DFT results

According to SevenNet-0 (machine-learned potential), ordered MgS0.125Se0.875 (P3m1) has a GH of 17.89 GPa, a Young's modulus E in the Hill approximation of 47.59 GPa, a C11 of 73.22 GPa, a C12 of 37.65 GPa, a C13 of 31.16 GPa and a C33 of 74.43 GPa. According to hybrid DFT (HSE06), TaCo (Pm-3m) (-2% biaxial strain in the (001) plane) (remark: not the ground state) has a net spin moment of 0.95 Bohr magnetons per atom. According to DFT-PBEsol, CsSbH (C2/m) has a calculated minimum direct band gap of 0.365 eV. According to PET-OMat-S (machine-learned potential), GaAl5P5N (P3m1) has a compression modulus of 87 GPa. According to DFT-PBEsol, LaInS2 (R-3m) (at 1.5 GPa) has a V/N of 26.7 Å³/atom. According to DFT-PBEsol, Lu2NBi (P4/nmm) has a GH of 24.99 GPa, a Young's modulus E in the Hill approximation of 68.05 GPa, a C11 of 129.9 GPa, a C12 of 126.2 GPa, a C13 of 26.17 GPa and a C33 of 139.4 GPa. According to rVV10, CS2 (Cmce) (remark: doubtful) has a harmonic average of the effective mass of holes over crystal directions of 1.036 m₀. At the EAM (force field) level, Ta5W3 (R32) (+2% uniaxial strain along [0001]) shows an E_strain of 3.719 meV per atom and an axial stress under uniaxial loading (tensile positive) of 3.444 GPa.